First-principles data

crystal	space group	case	method	remark	result
β-Si3N4	-	phosphorus–vacancy complex (P_Si–V_N), 3-fold Si-coordinated N site, mean distance 1.74 Å, total magnetic moment 0 μB for q = 0 and 1 μB for q = -1	r2SCAN	one charge is never the lowest (negative U)	configuration-coordinate difference ΔQ between the q = 0 and q = -1 equilibrium geometries 1.72 amu^½ Å; maximum displacement of any atom between the q = 0 and q = -1 geometries 0.15 Å
cubic ZnTe	F-43m, No. 216	substitutional cobalt impurity at the zinc site (Co_Zn), spin-polarized, total moment 3 μB at charge state 0 and 2 μB at charge state -1	DD-r²SCAN	-	configuration-coordinate difference ΔQ between the q = 0 and q = -1 equilibrium geometries 2.70 amu^½ Å; maximum displacement of any atom between the q = 0 and q = -1 geometries 0.13 Å
α-quartz SiO2	P3221	C on Si's site next to interstitial H, net spin 1 μB at charge 0 and 0 μB at charge -1, in a metastable form at charge -1	DD-r²SCAN	it has rearranged away from the named sites; one charge is never the lowest (negative U)	configuration-coordinate difference ΔQ between the q = 0 and q = -1 equilibrium geometries 2.66 amu^½ Å; maximum displacement of any atom between the q = 0 and q = -1 geometries 0.47 Å
wurtzite GaN	P63mc, No. 186	iron–vacancy complex (Fe_Ga–V_Ga), spin-polarized, total moment 3 μB at charge state +1 and 2 μB at charge state 0	HSE06	the spin is unsure; may be a broken-symmetry spin state	configuration-coordinate difference ΔQ between the q = +1 and q = 0 equilibrium geometries 1.70 amu^½ Å; maximum displacement of any atom between the q = +1 and q = 0 geometries 0.18 Å
an O vacancy near the interface of ZrO2/SiO2 on Si(001)	-	2.3 Å into the amorphous SiO2 from interface 3, the second interface of SiO2 with ZrO2, at a site bonded to 2 Si	HSE06	one site in one model; includes a wider rearrangement of the stack; not converged with the cell's size; this method missed its lab check; includes rebonding	configuration-coordinate difference ΔQ between the +2 and 0 charge states 29.1 amu^½ Å
m-HfO2	-	barium–tantalum complex (Ba_Hf–Ta_Hf), spin-polarized, total moment 0 μB at charge state -1 and 1 μB at charge state -2	HISS	-	configuration-coordinate difference ΔQ between the q = -1 and q = -2 equilibrium geometries 2.67 amu^½ Å; maximum displacement of any atom between the q = -1 and q = -2 geometries 0.27 Å
w-AlN	-	hafnium–vacancy complex (Hf_Al–V_N), spin-polarized, total moment 2 μB at charge state 0 and 1 μB at charge state -1	HISS	-	configuration-coordinate difference ΔQ between the q = 0 and q = -1 equilibrium geometries 1.27 amu^½ Å; maximum displacement of any atom between the q = 0 and q = -1 geometries 0.10 Å
4H-SiC	-	carbon–vacancy complex (C_Si–V_Si), Si h site and Si k site, spin polarization 2 μB at q=0, 3 μB at q=-1, metastable atomic arrangement at q=0	HSE06	may be a broken-symmetry spin state; the spin is unsure	configuration-coordinate difference ΔQ between the q = 0 and q = -1 equilibrium geometries 0.65 amu^½ Å; maximum displacement of any atom between the q = 0 and q = -1 geometries 0.07 Å
monoclinic ZrO2	P21/c, No. 14	substitutional cadmium impurity at the zirconium site (Cd_Zr), spin-polarized, total moment 1 μB at charge state -1 and 0 μB at charge state -2	DD-r²SCAN	one charge is never the lowest (negative U)	configuration-coordinate difference ΔQ between the q = -1 and q = -2 equilibrium geometries 2.62 amu^½ Å; maximum displacement of any atom between the q = -1 and q = -2 geometries 0.19 Å
2H-WS2	P63/mmc, No. 194	substitutional carbon impurity at the sulfur site (C_S), spin-polarized, total moment 1 μB at charge state -1 and 0 μB at charge state -2	HSE06	an unsure charge correction	configuration-coordinate difference ΔQ between the q = -1 and q = -2 equilibrium geometries 1.44 amu^½ Å; maximum displacement of any atom between the q = -1 and q = -2 geometries 0.05 Å
diamond-cubic Ge	-	vacancy–oxygen complex (V_Ge–O_i), spin-polarized, total moment 0 μB at charge state 0 and 1 μB at charge state -1	DD-r²SCAN	-	configuration-coordinate difference ΔQ between the q = 0 and q = -1 equilibrium geometries 2.38 amu^½ Å; maximum displacement of any atom between the q = 0 and q = -1 geometries 0.11 Å
rutile SnO2	P42/mnm, No. 136	substitutional cadmium impurity at the tin site (Cd_Sn), spin-polarized, total moment 2 μB at charge state 0 and 1 μB at charge state -1	HISS	-	configuration-coordinate difference ΔQ between the q = 0 and q = -1 equilibrium geometries 6.64 amu^½ Å; maximum displacement of any atom between the q = 0 and q = -1 geometries 0.42 Å
interstitial O near the interface of amorphous SiO2 on amorphous InGaZnO4 (model 2)	-	layer: amorphous SiO2, distance from interface 2: 1.1 Å, bonded atoms: 1 In + 1 O (charge +1), 3 In (charge -2)	HSE06	one site in one model; the glass itself may hold the carrier; includes a wider rearrangement of the stack; the defect moves or rebonds away from this site; this method missed its lab check; includes rebonding	configuration-coordinate difference ΔQ between the 0 and -2 charge states 33.0 amu^½ Å
N_O near the a-Al2O3/a-InGaZnO4 interface	-	at a depth of 0.6 Å in amorphous InGaZnO4 from interface 2, with 1 Al, 1 Ga and 1 In nearest neighbors	HSE06	one site in one model; a metastable level; the glass itself may hold the carrier; includes a wider rearrangement of the stack; not converged with the cell's size; an unsure charge correction; this method missed its lab check; includes rebonding	configuration-coordinate difference ΔQ between the +2 and +1 charge states 16.8 amu^½ Å
rhombohedral AlLaO3	-	Bi at the Al position, net spin 0 μB at charge +2 and 1 μB at charge +1	r2SCAN	one charge is never the lowest (negative U)	configuration-coordinate difference ΔQ between the q = +2 and q = +1 equilibrium geometries 1.49 amu^½ Å; maximum displacement of any atom between the q = +2 and q = +1 geometries 0.10 Å
cubic Y2O3	Ia-3, No. 206	substitutional titanium impurity at the yttrium site (Ti_Y), 6-fold O-coordinated Y site, mean distance 2.28 Å, total magnetic moment 1 μB for q = 0 and 2 μB for q = -1	HISS	-	configuration-coordinate difference ΔQ between the q = 0 and q = -1 equilibrium geometries 1.79 amu^½ Å; maximum displacement of any atom between the q = 0 and q = -1 geometries 0.16 Å
α-Al2O3	-	substitutional carbon impurity at the oxygen site (C_O), spin-polarized, total moment 1 μB at charge state +3 and 0 μB at charge state +2	r2SCAN	it has rearranged away from the named sites	configuration-coordinate difference ΔQ between the q = +3 and q = +2 equilibrium geometries 1.56 amu^½ Å; maximum displacement of any atom between the q = +3 and q = +2 geometries 0.21 Å
zinc-blende GaAs	F-43m	N on As's site next to interstitial H, net spin 1 μB at charge 0 and 0 μB at charge -1, in a metastable form at charge 0	r2SCAN	-	configuration-coordinate difference ΔQ between the q = 0 and q = -1 equilibrium geometries 11.49 amu^½ Å; maximum displacement of any atom between the q = 0 and q = -1 geometries 1.17 Å
interstitial In near the interface of amorphous Al2O3 on amorphous InGa3Zn2O8	-	1.7 Å into the amorphous InGa3Zn2O8 from interface 1, bonded to 5 O at charge +3, bonded to 3 O + 1 Zn at charge +1	HSE06	one site in one model; the glass itself may hold the carrier; includes a wider rearrangement of the stack; not converged with the cell's size; this method missed its lab check; includes rebonding	configuration-coordinate difference ΔQ between the +3 and +1 charge states 30.2 amu^½ Å
monoclinic InGaZnO4	P2/m, No. 10	magnesium–nitrogen complex (Mg_Zn–N_O), ordered-cation model, O site with local environment Ga×2, Zn×2, mean 2.03 Å, N↑ − N↓ equivalent to 1 μB at q = 0 and 0 μB at q = -1	HSE06	the pair isn't bound at some charges	configuration-coordinate difference ΔQ between the q = 0 and q = -1 equilibrium geometries 3.08 amu^½ Å; maximum displacement of any atom between the q = 0 and q = -1 geometries 0.21 Å
beta-Ga2O3	C2/m, No. 12	substitutional selenium impurity at the oxygen site (Se_O), 3-fold Ga-coordinated O site, mean distance 1.91 Å, total magnetic moment 0 μB for q = +2 and 1 μB for q = +1	DD-r²SCAN	one charge is never the lowest (negative U)	configuration-coordinate difference ΔQ between the q = +2 and q = +1 equilibrium geometries 5.55 amu^½ Å; maximum displacement of any atom between the q = +2 and q = +1 geometries 0.71 Å
hexagonal La2O3	P-3m1, No. 164	substitutional iron impurity at the lanthanum site (Fe_La), spin-polarized, total moment 6 μB at charge state +1 and 5 μB at charge state 0	HISS	-	configuration-coordinate difference ΔQ between the q = +1 and q = 0 equilibrium geometries 3.58 amu^½ Å; maximum displacement of any atom between the q = +1 and q = 0 geometries 0.23 Å
tetragonal SrTiO3	I4/mcm, No. 140	substitutional molybdenum impurity at the titanium site (Mo_Ti), spin-polarized, total moment 1 μB at charge state +1 and 2 μB at charge state 0	r2SCAN	depends on the cell's size; may include a distortion of the host itself	configuration-coordinate difference ΔQ between the q = +1 and q = 0 equilibrium geometries 1.81 amu^½ Å; maximum displacement of any atom between the q = +1 and q = 0 geometries 0.10 Å
Si2N2O	Cmc21	Co on Si's site, net spin 6 μB at charge +1 and 5 μB at charge 0	DD-r²SCAN	-	configuration-coordinate difference ΔQ between the q = +1 and q = 0 equilibrium geometries 2.07 amu^½ Å; maximum displacement of any atom between the q = +1 and q = 0 geometries 0.20 Å
Al_Zr near the a-ZrO2/a-Al2O3 interface	-	d = 2.7 Å from interface 1 into a-ZrO2, local coordination 8 × O	HSE06	one site in one model; includes a wider rearrangement of the stack; involves a charge at which the stack's own anions bond to each other; not converged with the cell's size; this method missed its lab check; includes rebonding	configuration-coordinate difference ΔQ between the +1 and -1 charge states 13.6 amu^½ Å
oxygen interstitial close to the amorphous HfO2/amorphous SiO2 interface	-	distance to interface 2 = 3.4 Å, in a-HfO2, CN(O) = 2 at q = +2, CN(Hf) = 4 at q = -2	HSE06	one site in one model; a metastable level; not converged with the cell's size; its depth differs with its charge; this method missed its lab check; includes rebonding	configuration-coordinate difference ΔQ between the +2 and +1 charge states 16.1 amu^½ Å
oxygen vacancy near the a-ZrO2/a-SiO2 interface	-	d = 5.6 Å from interface 2 into a-SiO2, local coordination 2 × Si	HSE06	one site in one model; a metastable level; includes a wider rearrangement of the stack; this method missed its lab check; includes rebonding	configuration-coordinate difference ΔQ between the +1 and 0 charge states 18.0 amu^½ Å
near-interface hydrogen interstitial in a-HfO2/ML-WSe2	-	0.3 Å deep on the ML WSe2 side of interface 1, +1 charge state bonded to 1 O, -1 charge state bonded to 1 Hf	HSE06+D3(BJ)	one site in one model; one charge is only metastable; this method missed its lab check; includes rebonding	configuration-coordinate difference ΔQ between the +1 and 0 charge states 9.1 amu^½ Å
diamond cubic Si	-	germanium–carbon complex (Ge_Si–C_i), spin-polarized, total moment 0 μB at charge state 0 and 1 μB at charge state -1	r2SCAN	-	configuration-coordinate difference ΔQ between the q = 0 and q = -1 equilibrium geometries 1.75 amu^½ Å; maximum displacement of any atom between the q = 0 and q = -1 geometries 0.30 Å
HfZrO4	Pc, No. 7	substitutional lanthanum impurity at the hafnium site (La_Hf), spin-polarized, total moment 2 μB at charge state +1 and 1 μB at charge state 0	r2SCAN	the same atoms are lower as another defect	configuration-coordinate difference ΔQ between the q = +1 and q = 0 equilibrium geometries 2.85 amu^½ Å; maximum displacement of any atom between the q = +1 and q = 0 geometries 0.20 Å
V_Ga near the interface of Al2O3 on Ga-terminated GaAs(001)	-	distance into GaAs from interface 1 of 3.2 Å, interface 1 being the upper (001) face of GaAs with cation termination, against Al2O3, neighbours 4 As	HSE06	one site in one model; includes a wider rearrangement of the stack; the defect moves or rebonds away from this site; not converged with the cell's size; this method missed its lab check; includes rebonding	configuration-coordinate difference ΔQ between the +1 and -3 charge states 30.9 amu^½ Å
O monovacancy close to the am-SiO2/beta-Ga2O3(010) heterointerface	-	d = 1.5 Å from interface 1 into a-SiO2, local coordination 2 × Si	HSE06	one site in one model; includes a wider rearrangement of the stack; this method missed its lab check; includes rebonding	configuration-coordinate difference ΔQ between the +2 and 0 charge states 20.7 amu^½ Å